Computed values

α-Ga2O3 (R-3c), Cr on Ga's site, neutral, 3 unpaired electrons; GGA-PBEsol; distance from Cr to O (the 3 nearest O) 1.96 Å; stretching force constant between Cr and O (the 3 nearest O) 5.9 eV/Å²; distance from Cr to O (the 4th to 6th nearest O) 2.01 Å; stretching force constant between Cr and O (the 4th to 6th nearest O) 4.5 eV/Å²
amorphous In-Zn-O with In:Zn = 1:3, O atom (bonded to 1 In and 3 Zn; 2.93 Å from the defect) at an O vacancy holding two H (charge +2; as one H on metal and a hydroxyl; the missing O was bonded to 4 Zn; nearest metals Zn at 1.9 Å, Zn at 1.9 Å, Zn at 2.1 Å, Zn at 3.2 Å and Zn at 3.4 Å); LAK on r2SCAN geometries (remark: such values missed their lab check; a learned potential made the glass; the sign means little, as η is near 1); quadrupole coupling C_Q of ¹⁷O 2.09 MHz
reaction Al(N(CH3)2)3* → Al(N(CH3)2)2* + N(CH3)2* on Al-terminated θ-CuAl2(001) precovered with 2.2 dmap per nm², 1.83 nm² cell, dmap: 1-dimethylamino-2-propoxide; harmonic transition-state theory on rev-vdW-DF2 (remark: this method missed its lab check on clean surfaces' barriers; the layer rearranges into a higher form than its reference, and a lower one may exist; the surface itself rearranges; may be too fast, as any rise to the separated fragments isn't counted); log10 of the forward rate constant in s⁻¹ (200 °C) 2.1; log10 of the forward rate constant in s⁻¹ (300 °C) 3.9; log10 of the forward rate constant in s⁻¹ (400 °C) 5.3
isolated Ar atom on free-standing 1L h-BN with a ten-atom double-ring pore whose 8 rim atoms are each bonded to one H, at the permeation transition state, relaxed defect with two inequivalent sides, one labeled upper; r2SCAN+rVV10; widening of the opening (mean in-plane move of the nearest H atoms away from the guest) 0.12 Å
hafnium dioxide (HfO2) (Pca2_1), substitutional F on the O site next to substitutional Sc on the Hf site, charge +1, spin 1/2, on the O site with 3 Hf at a mean 2.10 Å, about C1 symmetry, nucleus: O with 2 Hf at 2.14 to 2.24 Å and 1 Sc at 2.27 Å, with the most spin; HSE (remark: a lower, rearranged state exists; the electron may be partly the host's own); isotropic ¹⁷O hyperfine coupling a -47.8 MHz; axial ¹⁷O hyperfine coupling b (A∥ = a + 2b) -121 MHz; quadrupole coupling eQVzz/h of ¹⁷O -13.6 MHz; field-gradient asymmetry η 0.07; net spin on the atom (in its Voronoi cell) 0.803 electrons; net s spin on the atom (in its PAW sphere) 0.012 electrons
clean Rh(111), O atom (in Cl2OW; bonded to W, and to Rh of the surface) of reacted WOCl4 (split into Cl2OW (on Rh) and 2 × Cl (on Rh)), 1.01 nm⁻² coverage; r2SCAN ΔSCF on r2SCAN+rVV10 geometries (remark: its lab check passed, but had no case like this; other products may be lower); core-level O 1s binding energy (from the Fermi level, calibrated to one measured line) 530.30 eV
bare (111) face of Cu2O, C atom (in C2F3O2; bonded to 3 F and C) of reacted CF3COOH (split into C2F3O2 (on Cu) and H (on O)), 0.81 nm⁻² coverage; r2SCAN+rVV10 (remark: another termination may be more stable; the surface is metastable, as it has a lower form; includes a rearrangement of the slab; other products may be lower); shortest bond length C-F 1.33 Å; longest bond length C-F 1.34 Å; bond length C-C 1.55 Å; height above the adsorbate-free surface's top heavy atom 3.5 Å
one Ca atom on free-standing monolayer 1H-MoSe2 with one Mo vacancy; RPBE on r2SCAN+rVV10 geometries (remark: the same calculation in r2SCAN+rVV10 missed its lab check); binding energy (at its deepest site, against the free atom, positive if bound) 4.92 eV; energy relative to the free atom (at the transition state for passing through) -2.95 eV; energy relative to an adatom on the pristine sheet (at its deepest site) -4.48 eV; energy relative to an adatom on the pristine sheet (at the transition state for passing through) -2.51 eV
Pt_1 on W(211); r2SCAN+rVV10 (remark: this method missed its lab check on barriers; the program warned about an electronic state; the slab's magnetism may be an artefact); hopping diffusion barrier in the easiest direction 0.464 eV
extra Rh atom in ordinary-density amorphous SiO2 built by bond switching, q = -1, E_F = E_g/2 above the VBM, average of the lowest-energy sites of all cells; PBEsol on r2SCAN geometries (remark: not checked against measurements; the glass is a bond-switching model); solution energy (against bulk Rh) 5.25 eV; solution energy (against a free Rh atom) -1.42 eV
nucleophilic cleavage by F⁻ of the Si–N bond in the Si(NH2)3-NH2 cluster model of Si3N4 in aqueous media, 1 M etchant, no further explicit water, associative path; r2SCAN-D4/SMD//B3LYP-D4 (remark: this method missed its lab check; the change with temperature is unreliable; with so few waters the barrier may be far off; ωB97M-V's Si-N barriers are far below those from measured etch rates); log10 of the Eyring rate per bond in s⁻¹ (80 °C, 1 mol/L of etchant) -2.1
Cd-substituted GaSb (F-43m, 3.12% Cd occupancy on the Ga site, 5.5×10²⁰ cm⁻³), r2SCAN+rVV10 cell dimensions of the dopant-free crystal, periodic dopants in the neutral charge state, local point group -43m; r²SCAN (remark: not checked against measurements); mean nearest-neighbor distance of Cd 2.732 Å; displacement of Cd from the lattice site 0.00 Å; mean nearest-neighbor distance of the replaced atom in the undoped host 2.643 Å
α-germanium, In-vacancy complex, at the measured lattice, charge 0, spin 1/2, about C2h symmetry, nucleus: Ge with 4 Ge at 2.45 to 2.49 Å, 2.49 Å from the atom with the most spin, mean of 2 alike; r2SCAN on HSE06 geometries (remark: probably depends on the cell's size; sensitive to the k-mesh; rough, as it's sensitive to the k-mesh; the isotropic part lacks core polarization); isotropic ⁷³Ge hyperfine coupling a -8.23 MHz; axial ⁷³Ge hyperfine coupling b (A∥ = a + 2b) -0.22 MHz
Ti2CN (I4_1/amd), oxygen trapped by the nitrogen vacancy, O adjacent to 6 Ti; r²SCAN; Bader charge of O -1.41 e; Bader volume of O 10.9 Å³
m-zirconium oxide, substitutional Ge on the Zr site next to substitutional N on the O site, net charge +3, at the O lattice position having 3 Zr atoms 2.05 to 2.16 Å away; r²SCAN; Bader charge of O (mean over 2 atoms 1.9 Å from the defect's centre) -0.87 e; Bader charge of O (mean over 2 atoms 2.4 Å from the defect's centre) -1.34 e; Bader charge of Zr (one atom 2.8 Å from the defect's centre) 2.63 e; Bader charge of O (mean over 2 atoms 2.8 Å from the defect's centre) -1.35 e; Bader charge of O (mean over 2 atoms 3.1 Å from the defect's centre) -1.31 e; Bader charge of O (mean over 2 atoms 3.4 Å from the defect's centre) -1.33 e
hydroxylated (0001) slab of hexagonal La2O3 (OH coverage: 10.0 nm⁻²), surface O atom (bonded to H and La, and to Al of the adsorbate; 0.2 Å above the adsorbate-free surface's top heavy atom) beside the adsorbed product of the step O-H* + O-AlMe2* → (O)2AlMe* + CH4 (earlier: AlMe3 monomer binds at O-H and loses Me as CH4), 0.83 nm⁻² coverage; r2SCAN on r2SCAN+rVV10 geometries (remark: one of several forms of this termination; the surface is metastable, as it has a lower form; the product may have lower forms); Bader charge of O (ground state) -1.46 e